DFT results

Task: estimate the SevenNet-0 (machine-learned potential) result for IrMn₂Ni (space group C2/m).
Answer: incompressibility 343 GPa

Task: estimate the PET-OMat-S (machine-learned potential) result for HfTa5C6 (space group P-3m1).
Answer: incompressibility 298 GPa